DFT results

| compound | system | theory | initial length of the H–Si bond to the surface [Å] | net Bader charge of the kicked hydrogen atom prior to recoil [e] |
|---|---|---|---|---|
| H-terminated Si(111) with an additional 5.2 H per nm² | recoil ejection of H from the surface, outermost H coordinated to 1 Si of the surface, kicked straight out along the normal, lateral cell area 1.15 nm², 0 K | DFT (r2SCAN) | 1.48 | -0.62 |